DFT results

- Ru(dmbd)(CO)3 adsorbed on Ru(10-15) precovered with 5.9 NH per nm², 1.69 nm² cell, dmbd: 2,3-dimethylbutadiene: rev-vdW-DF2 (remark: the layer rearranges into a higher form than its reference, and a lower one may exist; an adsorbed state may be short-lived; the search may have missed a lower arrangement of the layer) d$_{min}$(Ru_ads-Ru_surf) 2.72 Å, smallest bond length between C of the adsorbate and Ru of the surface 2.05 Å, smallest bond length between O of the adsorbate and Ru of the surface 2.21 Å, largest C-C bond length inside the adsorbate 1.52 Å, max. Ru-C bond length (adsorbate) 2.21 Å, max. C-O bond length (adsorbate) 1.24 Å